* BiZnVO5 in P21/c: DFT (r2SCAN) calculated smallest valence-to-conduction band separation at the same k-point 3.34 eV, calculated SOC-corrected band gap 3.18 eV
* Cs$_{3}$Cr$_{2}$O$_{8}$H in No. 15: hybrid DFT (HSE06) calculated smallest valence-to-conduction band separation at the same k-point 4.46 eV, calculated SOC-corrected band gap 4.44 eV